DFT results

The band of the N-H stretch of hydrogen-bonded NH bonded to two Si (2 modes per cell) at the reacting site before the step O-H* + HfCl4 → O-HfCl3* + HCl on (0001) surface of β-Si₃N₄ bearing 6.0 OH and 6.0 NH per square nanometer (1.5 nm² cell) was studied in DFT-PBEsol (remark: not checked against measurements; rough, from few k-points), where its in-plane IR intensity per cell (x + y) equals 1100 km/mol. The band of the bend of OH bonded to Si (mixed with the Si-O stretch of OH bonded to Si; motion of the slab's own bonds; the higher in wavenumber of 2 such; one mode per cell) at the reacting site after the step O-H* + HfCl4 → O-HfCl3* + HCl on amorphous SiO₂ with 4.1 OH/nm² (1.5 nm² cell) was studied in DFT-PBEsol (remark: not checked against measurements; one small patch, and a learned potential made the glass; the product may have lower forms), where its integrated IR absorption intensity per cell, polarised along the surface normal equals 30 km/mol. Within r2SCAN+rVV10, the band of the C-C stretch of CH bonded to two C (mixed with the bend of CH bonded to two C; 2 modes per cell) at the reacting site after the step Si-H* + Ir(acac)3 → Si-Ir(acac)2* + Hacac on Si(100)-(2×1), with one H on each dimer atom (1.2 nm² cell) (remark: not checked against measurements; the product may have lower forms) is found to have an integrated IR absorption intensity per cell, polarised along the surface normal of 1.7 km/mol. Within rev-vdW-DF2, the band of the skeletal bend at CH bonded to two C and Ru (mixed with the bend of CH bonded to two C and Ru; skeletal bend at Ru bonded to five C and four Mo; the higher in wavenumber of 2 such; 2 modes per cell) at the reacting site after the step RuCp2 → Ru(C5H5)* + C5H5* on bare Mo(110) surface (1.1 nm² cell) (remark: not checked against measurements; the product may have lower forms) is found to have an integrated IR absorption intensity per cell, polarised along the surface normal of 0.4 km/mol.